Computed values

We ran PBE0 on the (S_O–V_O) defect complex in monoclinic HfO2 in No. 14 (remark: S_O–v_O(+8) is lower with its parts further apart; S_O–v_O(+8) has rearranged away from the named sites; S_O–v_O(+8) may not be converged; the host may rearrange around S_O–v_O(+8); the host may rearrange around S_O(+6); S_O(+6) may not be converged; a level of S_O–v_O may be missing) and found that its E_b (energy released on pairing) for S_O⁶⁺ + V_O²⁺ -> (S_O–V_O)⁸⁺ is -1.87 eV.